Calculated properties

crystal & symmetry & theory & remark & total magnetic moment per atom [μB per atom] \\
\hline
rock-salt ErSb & - & r2SCAN meta-GGA & 4f moments left out & 0.00 \\
Cs3TlGa4Te8 & P2 & r2SCAN meta-GGA & - & 0.00 \\
Nb₃Ge & P4₂/n & r2SCAN meta-GGA & - & 0.00 \\
K12SiTe3F10 & Im-3m & HSE06 hybrid DFT & - & 0.00 \\
CoMn₃Mo₂N₆ & R3m & r2SCAN meta-GGA & - & 0.00 \\
Rh₂TiGa & C2/m & r2SCAN meta-GGA & - & 0.00 \\
La₂IrTa₃O₁₂ & P3̄1m & r2SCANh & - & 0.00 \\
Ca₂MgMoO₆ & P1̄ & r2SCAN meta-GGA & - & 0.00 \\
Mg2RhGa & Fm-3m & r2SCAN meta-GGA & - & 0.00 \\
Y₄GaZrS₄ & I4/m & DFT (PBEsol) & - & 0.00 \\
γ-Pd₂Zn₁₁ & - & r2SCAN meta-GGA & - & 0.00 \\
Pd₃Hg₇ & Im3̄m & r2SCAN meta-GGA & - & 0.00 \\
Zn₇Ga₂ & P3̄1m & r2SCAN meta-GGA & - & 0.00 \\
Sc2Mg2Zr2Nb4NiAl9 & R-3m & r2SCAN meta-GGA & - & 0.00 \\
Sn3Nb5O15 & Cm & r2SCAN meta-GGA & - & 0.00 \\
Cu₂TiMo₃Se₈ & R3̄m & r2SCAN+rVV10 & - & 0.00 \\